First-principles data

hydroxylated (1̄11) surface of monoclinic HfO₂ (2.3 terminal OH/nm², 2.3 bridging OH/nm², 2.3 H₂O/nm²), N atom (bonded to 2 C and Hf, and to Hf of the surface) of intact adsorbed Hf(NEtMe)4, coverage = 0.76/nm2
functional: r2SCAN ΔSCF on r2SCAN+rVV10 geometries
remark: not checked against measurements; at best metastable, as a reacted form is lower; a bond of the surface opens
binding-energy offset of the N 1s photoemission line from that of N bonded to one Hf and 2 C in Hf(NMeEt)4 gas: -0.06 eV
initial-state contribution to the N 1s core-level shift relative to N bonded to 2 C and Hf in gas-phase Hf(NEtMe)4: 1.01 eV
ΔBE_final-state(N 1s) relative to N bonded to 2 C and Hf in TEMAHf(g): -1.07 eV